Simulation summary

compound & space group & method & energy relative to the composition-weighted average of CaSnS$_2$ and CaSnSe$_2$ in their P4/mmm forms [meV per atom] \\
\hline
Ca$_2$SSe$_3$Sn$_2$ & I4/mmm, No. 139 & HSE06 & 3.937 \\
CaSnSeS & I-4m2 & B3PW91 & 9.204 \\
Ca$_2$S$_3$SeSn$_2$ & I4/mmm, No. 139 & B3PW91 & 3.990 \\